formula & space group & case & method & least direct gap by G0W0 from r2SCAN [eV] & excess of the least direct gap over the band gap by G0W0 from r2SCAN [eV] \\
\hline
Sr2CaMgSn2 & P-4m2 & start: r²SCAN & G0W0 from r2SCAN & 0.93 & 0.20 \\
Hg$_3$Ta$_2$O$_2$F$_8$ & P1 & start: r²SCAN & G0W0 from r2SCAN & 3.11 & 0.04 \\